{"compound": "In2SeS", "space_group": "#160", "method": "r2SCAN+rVV10", "formation energy [eV per atom]": -0.7}
{"compound": "CdHgS2", "space_group": "#156", "method": "r2SCAN+rVV10", "density [g/cm³]": 6.18, "energy above competing phases [meV/atom]": 25, "cohesive energy [eV/atom]": 2.55}
{"compound": "TaSbO5", "space_group": "#9", "system": "(010) slab", "method": "r2SCAN", "ionization potential [eV]": 7.5}
{"compound": "Cs3KRa4Bi4Te4O24", "space_group": "P-42m", "method": "PBEsol", "volume [Å³ per atom]": 16}